First-principles data

- Ba3Ir2O7 [I4/mmm]: a learned potential, on slabs that it relaxed and DFT didn't mean surface energy γ of the equilibrium morphology (slabs relaxed by ML force field, not by DFT) 0.83 J m-2, area fraction of the dominant facet family in the Wulff shape (MLIP-relaxed slabs, no DFT relaxation) 50 %, equilibrium crystal shape (ECS) flatness (slabs relaxed by ML potential, not DFT) 1.86, equilibrium morphology elongation (slabs optimised with an ML potential, not with DFT) 1, sphericity Ψ of the Wulff construction from slabs optimized with a machine-learned interatomic potential and not with DFT 0.83
- ZnCu$_{2}$GeTe$_{2}$Se$_{2}$ [C2, No. 5], (100) face: HSE06, as a correction to r²SCAN+rVV10 ionisation potential at the HSE06 level 4.96 eV, HSE06 electron affinity of the most stable surface 4.23 eV
- Y4ThN4 [R-3m]: r2SCAN meta-GGA V/N 17.4 Å³/atom
- BeZn$_{2}$O$_{3}$ [Cc, No. 9]: r²SCAN+rVV10 theoretical electronic band gap 2.41 eV
- PrAgAl2 [R-3m]: r2SCAN meta-GGA crystal density 6.05 g/cc, E$_{hull}$ (compound itself excluded from the hull) 16 meV atom⁻¹, total density of states (TDOS) at E$_{F}$ 0.55 per eV per atom
- Co$_{16}$ReTi$_{7}$Ge$_{8}$ [Fm$\bar{3}$m, No. 225]: r2SCAN meta-GGA formation energy -0.42 eV/atom
- Ni$_{5}$S$_{8}$ [F$\bar{4}$3m, No. 216]: r2SCAN meta-GGA V/N 15.9 Å³/atom
- Li$_{2}$Cs$_{2}$P$_{2}$Se$_{6}$ [C2/m, No. 12]: the study of doping limits (r²SCAN, against HSE06's band edges) CBM energy minus n-type Fermi-level pinning energy 1.202 eV